Computed values

crystal, space group, case, method, result
C1 N3 V4, Cmmm, in the unit cell of Nb₄CN₃, PBE, mean distance to the nearest neighbour 2.153 Å; mean distance from the V site to its 6 nearest neighbours 2.226 Å
Ba1 O6 Sr1 Ti2, Fm3̄m, "+1.5% shear, axes [110] and [001]", PBE, mean distance to the nearest neighbour 2.154 Å; shortest distance from Ba to its first shell of neighbours 2.803 Å; longest distance from Ba to its first shell of neighbours 2.833 Å
δ-MoN, P6₃mc, "(0001) plane strained biaxially by +1.5%, remaining dimensions unchanged", r2SCAN, mean distance to the nearest neighbour 2.156 Å; shortest distance from Mo to its first shell of neighbours 2.144 Å; longest distance from Mo to its first shell of neighbours 2.244 Å
Mo1 Te4 W1, -, "two-dimensional crystal, both in-plane lattice constants changed by +1.5%", PBEsol, mean distance to the nearest neighbour 2.727 Å; height between the outermost atoms 4.096 Å; shortest distance from Mo to its first shell of neighbours 2.685 Å; longest distance from Mo to its first shell of neighbours 2.872 Å
M'-YTaO₄, P2/c, "+4.5% shear, axes [010] and [100]", PBE, mean distance to the nearest neighbour 1.989 Å; shortest distance from Ta to its first shell of neighbours 1.882 Å; longest distance from Ta to its first shell of neighbours 2.265 Å
Cd1 S2 Sn4 Te3, I4mm, in the unit cell of PbSn₄S₂Te₃, r2SCAN, mean distance to the nearest neighbour 2.862 Å; mean distance from the Cd site to its 5 nearest neighbours 3.068 Å
Ge1 S4 Sb2, I4̄m2, in the unit cell of GeSb₂Se₄, PBE, mean distance to the nearest neighbour 2.777 Å; mean distance from the S site to its first shell of neighbours 2.845 Å
Mo1 O12 W3, Pmm2, "(001) plane strained biaxially by +1.6%, remaining dimensions unchanged", PBEsol, mean distance to the nearest neighbour 1.833 Å; shortest distance from W to its first shell of neighbours 1.757 Å; longest distance from W to its first shell of neighbours 1.920 Å